{"formula": "Be₃Ga₈GeSi₂B₂As₁₆", "sg": "P1", "xc": "r2SCAN", "smallest commensurate supercell area on Si(001) with at most 2% strain [Å²]": 59, "in-plane strain for the best simple epitaxial match to the silicon (001) substrate [%]": 0.3}
{"formula": "LaYScAlO₆", "sg": "Pc", "xc": "r2SCAN", "smallest commensurate supercell area on Si(001) with at most 2% strain [Å²]": 59, "in-plane strain for the best simple epitaxial match to the silicon (001) substrate [%]": 1.0}